Computed values

Within DFT (LDA), a (11-20)-oriented surface of BaAlSi in P-6m2 (8.6 Å slab) is found to have a work function of 3.39 eV.
Within PBE+D3, a two-dimensional structure of 1T-SnSSe (2 ML) (remark: doubtful) is found to have an ionization energy of 6.34 eV.
A neutral Ti-on-Mo antisite (site 1 of 2) in TiNb2Mo2N5 in P3m1 (40-atom cell) was studied in DFT-PBE, where its mean outward shift of the defect site's first shell of neighbours equals -0.006 Å and its largest shift of a host atom equals 0.017 Å.
Sr3LaSi8 in C222 was studied in DFT (LDA), where its formation energy equals -0.53 eV/atom.
Neutral Hg on the Zn site (site 1 of 3) in HgZnS2 in Cm (supercell size: 36 atoms) was studied in DFT-PBE, where its calculated widest gap near the Fermi level equals 0.409 eV and its calculated gap between filled and empty levels equals 0.409 eV.
A neutral Se monovacancy (site 1 of 2) in 4H-stannic selenide (-3% biaxial strain in the (0001) plane, 24-atom supercell) was studied in SCAN, where its calculated gap between filled and empty levels equals 0.035 eV.
A (010)-oriented surface of VCoSi in Pnma (7.1 Å slab) was studied in DFT-r2SCAN, where its work function equals 4.79 eV.
Within DFT-PBEsol, a (110) surface slab of iron rhodium (FeRh) (~10 Å thick, outermost Fe replaced by Al) is found to have a mean distance to the nearest neighbour of 2.533 Å, a height between the outermost atoms of 8.486 Å and a distance from a replaced site to the nearest atom of the rest of the film of 2.569 Å.